DFT results

- amorphous SiO2 surface at a coverage of 4.1 Si-CH3 groups per nm², O atom (in C2H4O2; bonded to C, and to Si of the surface) of reacted acetic acid (turned into C3H7O2 (with CH3 from the slab, on Si)), coverage = 0.69/nm2: PBEsol ΔSCF on r2SCAN+rVV10 geometries (remark: its lab check passed, but had no case like this; one small patch, and a learned potential made the glass; other products may be lower) core-level O 1s binding energy (from the vacuum level of the adsorbate-free surface, calibrated to one measured line) 536.79 eV, core-level O 1s binding-energy shift (relative to the substrate's own line) -0.52 eV